Computed values

When the cesium copper iodide CsCu$_{2}$I$_{3}$ (Cmcm) is calculated with AM05, the electron band mass is 0.29 m_e. We ran rev-vdW-DF2 on Cd3Br4Cl2 (P-1) (-3.6% biaxial strain in the (100) plane) and found that its electron band mass is 0.28 m_e.